## ZnFe2O4 in R3m
r2SCAN+U results
theoretical minimum direct energy gap: 2.06 eV
experimental value: ZnFe2O4 (spinel, Fd-3m): smallest direct gap 2.33 eV (ceramic, optical, partially inverted spinel, diffuse reflectance)

## AuCl6HgRb2 in C2/m, No. 12
HSE06 results
theoretical minimum direct energy gap: 1.49 eV